DFT results

| formula | symmetry | case | theory | remark | result |
|---|---|---|---|---|---|
| FrLiHgS2 | I-4m2, no. 119 | +2.25% shear strain between [110] and [001] | PET-MAD-S 1.6+D3(BJ) (machine-learned potential) | - | strain energy 0.660 meV per atom; τ_shear 0.372 GPa |
| t-Se | - | -0.75% uniaxial strain along [1-100] | r2SCAN+D3(BJ) | doubtful: it relaxed to a cell whose proportions differ from the given one's by over 8% | strain energy 0.051 meV per atom; uniaxial tensile stress (negative in compression) -0.085 GPa |
| K2LaYO4 | P2/m, no. 10 | +3.38% shear strain between [010] and [001] | PBEsol | - | strain energy 1.970 meV per atom; τ_shear 1.101 GPa |
| ordered In0.25Ga0.75P0.75Sb0.25 | R3m, no. 160 | +1% biaxial strain in the (0001) plane | r2SCAN | - | strain energy 2.237 meV per atom; average in-plane stress (tensile positive) 1.491 GPa |
| NiAuPb2 | P-3m1, no. 164 | -1.2% biaxial strain in the (10-10) plane | PET-MAD-S 1.6 (machine-learned potential) | - | strain energy 2.136 meV per atom; average in-plane stress (tensile positive) -1.300 GPa |
| Cs2K2ZnP2 | R-3m | -0.75% biaxial strain in the (11-20) plane | r2SCAN | - | strain energy 0.440 meV per atom; average in-plane stress (tensile positive) -0.245 GPa |
| BeTe | F-43m | +1.5% biaxial strain in the (111) plane | PBEsol | - | strain energy 3.889 meV per atom; average in-plane stress (tensile positive) 2.040 GPa |
| paraelectric BaAl2O4 | - | +0.75% uniaxial strain along [1-100] | r2SCAN | - | strain energy 0.294 meV per atom; uniaxial tensile stress (negative in compression) 0.845 GPa |
| AgNCO | P21/m, no. 11 | -3% uniaxial strain along [100] | rVV10 | - | strain energy 1.188 meV per atom; uniaxial tensile stress (negative in compression) -0.905 GPa |
| rock-salt ZnO | Fm-3m, no. 225 | -1.5% uniaxial strain along [001] | rigid-ion Morse (force field) | - | strain energy 1.792 meV per atom; uniaxial tensile stress (negative in compression) -4.381 GPa |
| In5AlAs2Sb4 | P3m1, no. 156 | +2% biaxial strain in the (0001) plane, other dimensions held | SCAN+rVV10 | - | strain energy 8.436 meV per atom; average in-plane stress (tensile positive) 2.270 GPa |
| ordered Sn0.75Ge0.25Se | Pm, no. 6 | -2.25% uniaxial strain along [010] | LDA | - | strain energy 2.367 meV per atom; uniaxial tensile stress (negative in compression) -1.357 GPa |
| α-SnS | Pnma | +1.5% biaxial strain in the (001) plane | MACE-MPA-0 (machine-learned potential) | - | strain energy 0.904 meV per atom; average in-plane stress (tensile positive) 0.368 GPa |
| wurtzite-derived Mg2PN3 | - | -1% biaxial strain in the (100) plane | r2SCAN | - | strain energy 1.995 meV per atom; average in-plane stress (tensile positive) -2.971 GPa |
| LaInTe2 | R3m, no. 160 | -1% uniaxial strain along [11-20] | vdW-DF | - | strain energy 0.419 meV per atom; uniaxial tensile stress (negative in compression) -0.315 GPa |
| CuAu-ordered CuInS2 | P-4m2, no. 115 | +1% biaxial strain in the (100) plane | r2SCAN | - | strain energy 1.711 meV per atom; average in-plane stress (tensile positive) 1.287 GPa |
| 2H-BaNiO3 | P63/mmc, no. 194 | +1% biaxial strain in the (0001) plane | PBEsol | - | strain energy 1.743 meV per atom; average in-plane stress (tensile positive) 2.116 GPa |
| ordered Ba0.5Sr0.5SnN2 | I-4, no. 82 | +1% uniaxial strain along [110] | PET-MAD-S 1.6 (machine-learned potential) | - | strain energy 0.077 meV per atom; uniaxial tensile stress (negative in compression) 0.205 GPa |
| SrRu2O6 | P-31m, no. 162 | +2.25% shear strain between [1-100] and [0001] | PET-OMAD-S (machine-learned potential) | - | strain energy 0.833 meV per atom; τ_shear 0.893 GPa |
| ScPdCuGe2 | I-4m2 | -2.4% biaxial strain in the (001) plane | SevenNet-l3i5 (machine-learned potential) | - | strain energy 7.423 meV per atom; average in-plane stress (tensile positive) -3.105 GPa |
| L12 Fe3Pt | Pm-3m, no. 221 | -1.2% biaxial strain in the (110) plane | HSE06 | doubtful: the cells may be in different spin or electronic states, so their differences needn't come from the stated change | strain energy -49.82 meV per atom; average in-plane stress (tensile positive) 1.328 GPa |
| ilmenite CdSnO3 | R-3 | +0.75% uniaxial strain along [11-20] | r2SCAN | - | strain energy 0.407 meV per atom; uniaxial tensile stress (negative in compression) 1.345 GPa |
| alpha-PbO2-type GeO2 | Pbcn, no. 60 | +1.5% biaxial strain in the (001) plane | PBEsol | - | strain energy 5.382 meV per atom; average in-plane stress (tensile positive) 6.052 GPa |
| B4P2AsSb | P-4m2, no. 115 | -4.5% uniaxial strain along [001] | GFN1-xTB (tight binding) | - | strain energy 18.75 meV per atom; uniaxial tensile stress (negative in compression) -9.755 GPa |
| ordered Hf0.25Zr0.25Ti0.5S2 | P3m1, no. 156 | -1% uniaxial strain along [11-20] | MACE-MPA-0+D3(BJ) (machine-learned potential) | - | strain energy 0.911 meV per atom; uniaxial tensile stress (negative in compression) -1.441 GPa |
| Ga2AlP2As | Cm, no. 8 | -0.8% uniaxial strain along [100] | GFN1-xTB (tight binding) | - | strain energy 0.398 meV per atom; uniaxial tensile stress (negative in compression) -0.708 GPa |
| YScAl2N4 | C2/m | +1.2% biaxial strain in the (010) plane | MACE-MPA-0+D3(BJ) (machine-learned potential) | - | strain energy 4.166 meV per atom; average in-plane stress (tensile positive) 5.150 GPa |
| RbAsS2 | Cc, no. 9 | -1% biaxial strain in the (010) plane | SCAN+rVV10 | - | strain energy 1.137 meV per atom; average in-plane stress (tensile positive) -0.520 GPa |
| Ca3Al2As4 | C2/c | -2.4% biaxial strain in the (010) plane | PBEsol | - | strain energy 10.40 meV per atom; average in-plane stress (tensile positive) -3.097 GPa |
| Rb2NaInI4 | P2/m, no. 10 | +1.5% biaxial strain in the (100) plane, other dimensions held | r2SCAN | - | strain energy 1.742 meV per atom; average in-plane stress (tensile positive) 0.405 GPa |
| orthorhombic CaGeO3 perovskite | - | -0.5% uniaxial strain along [001] | r2SCAN+D3(BJ) | - | strain energy 0.221 meV per atom; uniaxial tensile stress (negative in compression) -1.379 GPa |
| ZrTiTa2Mo6 | Amm2 | -1.5% biaxial strain in the (001) plane, other dimensions held | PET-OMat-S (machine-learned potential) | - | strain energy 10.12 meV per atom; average in-plane stress (tensile positive) -6.647 GPa |